Calculated properties

When HfSnSe2S2 (Cm) is calculated with HSE06 (remark: doubtful: it includes the strain energy of another functional's geometry), the enthalpy of mixing ΔH_mix from the P3m1 end members HfSnS4 and HfSnSe4 is 4.042 meV per atom.